Computed values

hexagonal Fe7Mo (P-6m2, No. 187) by DFT-r2SCAN (remark: doubtful: it relaxed to a cell whose proportions differ from the given one's by over 8%) → near-Fermi-level density of states (DOS, window half-width ≈ 0.2 eV) 0.892 states/eV per atom, spin polarisation of the electronic states near the Fermi level -52.05 %, maximum spin magnetic moment on a single atom 3.022 μ_B
orthorhombic GaIn4As3Sb2 (Imm2, No. 44) by BEEF-vdW → near-Fermi-level density of states (DOS, window half-width ≈ 0.2 eV) 0.554 states/eV per atom
Fe4Ir2GaSi (P-4m2) by HSEsol → near-Fermi-level density of states (DOS, window half-width ≈ 0.2 eV) 0.286 states/eV per atom, spin polarisation of the electronic states near the Fermi level 3.93 %, maximum spin magnetic moment on a single atom 3.312 μ_B
TaNb6 (I4/mmm), +2.4% biaxial strain in the (001) plane, other dimensions held by DFT-r2SCAN → near-Fermi-level density of states (DOS, window half-width ≈ 0.2 eV) 1.555 states/eV per atom, E_strain 23.72 meV atom⁻¹, avg. in-plane stress (+ = tension) 8.480 GPa